{"compound": "trigonal Sc₂CBr₂", "space_group": "P-3m1", "method": "HSE06 hybrid DFT", "computed band-gap energy [eV]": 1.49}
{"compound": "monoclinic Li₃N₃Cl₂", "space_group": "C2/m", "method": "r²SCAN, of the electrons alone", "optical index n": 1.652, "birefringence magnitude": 0.231}
{"compound": "orthorhombic SnInSBr", "space_group": "Pmn2₁", "method": "r²SCAN with independent particles and optB86b-vdW's gap", "high-frequency dielectric constant ε∞ in the independent-particle approximation": 11.03, "variation of the optical absorption onset with polarisation [eV]": 0.26}
{"compound": "NaLiV2O6", "space_group": "C2/c", "method": "r²SCAN+rVV10", "net magnetization [μB/atom]": 0.00}
{"compound": "rhombohedral Sn₂KRbO₃", "space_group": "R-3m", "method": "HSE06 hybrid DFT", "net magnetization [μB/atom]": 0.00}
{"compound": "Zr3Be3Si2B", "space_group": "P-62m", "method": "r2SCAN meta-GGA", "cell volume per atom [Å³ per atom]": 13.6}
{"compound": "tetragonal Ac₂O₂Te", "space_group": "I4/mmm", "system": "temperature: 300, carriers: holes, doping: 19", "method": "r²SCAN's bands with HSE06's correction to the gap (with spin-orbit coupling)", "computed Eg (with SOC) [eV]": 2.64}
{"compound": "tetragonal Rb₂GeCl₂F₄", "space_group": "I4/mmm", "method": "HSE06 hybrid DFT", "net magnetization [μB/atom]": 0.00}